Computed values

formula	symmetry	functional	volume per atom [Å3/atom]
CdAlSbSe	R3m	r²SCAN+rVV10	29
AgCuF6	R-3	DFT (r2SCAN)	12